Computed values

| compound | space group | case | theory | remark | result |
|---|---|---|---|---|---|
| Lu15O56PbTi16 | R-3m, no. 166 | - | DFT-r2SCAN | - | density 7.42 g/cm³; energy above competing phases 28 meV/atom; cohesive energy 6.94 eV/atom |
| Y5Pt7Se2 | I4/mmm | - | DFT-r2SCAN | - | net magnetic moment 0.0 μB/atom |
| BaCuSb(10-10) slab | P63/mmc, no. 194 | - | DFT-r2SCAN | - | ionization energy 3.4 eV |
| CuInSTe(010) slab | Cc, no. 9 | - | r2SCAN+rVV10 | - | ionization energy 5.0 eV |
| AlZr3Ti5WO20 | P-1 | - | DD-r2SCANH with spin-orbit coupling | - | theoretical band gap 2.3 eV |
| CuPrS2(102) slab | P21/c, no. 14 | - | the study of adsorption in HSE06 (starting from r2SCAN+rVV10's structures) | - | adsorption energy of CO by HSE06 -0.37 eV |
| Cs2S5Sc4 | P-3m1, no. 164 | - | r2SCAN+rVV10 | - | formation energy -1.9 eV/atom |
| scandium carbonate (Sc2(CO3)3) | R-3c, no. 167 | - | DFT-HSE06 | - | theoretical least direct gap 6.01 eV; density 2.35 g/cm³; energy above competing phases -75 meV/atom |
| titanium tetrafluoride (TiF4) | P1, no. 1 | (10-1) surface plane | r2SCAN+U+rVV10 | - | surface energy 0.3 J/m2 |
| BrClCs2F4Te | P-1, no. 2 | - | DFT-r2SCAN | - | density 3.84 g/cm³; energy above competing phases 31 meV/atom |
| chalcopyrite cadmium silicon arsenide | - | Ge_As | the study of a defect (r2SCAN+rVV10, against HSE06's band edges) | - | defect's formation energy in mid-gap, under the growth that favours it 0.69 eV |
| HN71W4 | P1, no. 1 | - | DD-r2SCANH with spin-orbit coupling | - | theoretical band gap 2.8 eV |
| K2SnO3 | Pnma | start: r²SCAN | GW (G0W0@r2SCAN) | - | theoretical band gap 4.9 eV |
| F2S2Sr3 | I213, no. 199 | - | DFT-r2SCAN | - | formation energy -3.0 eV/atom |
| GaHfSe3 | R-3, no. 148 | V_Se^0, Se-rich growth conditions | r2SCAN+D4 | - | formation energy 2.6 eV |
| CuO3Ta | R-3c, no. 167 | H_i | a hydrogen-like model (on r2SCAN's band mass) | a hydrogen-like estimate | defect's donor level by HSE06, below the conduction-band bottom 0.00 eV; defect's deepest level by HSE06, from the nearer band edge 0.00 eV |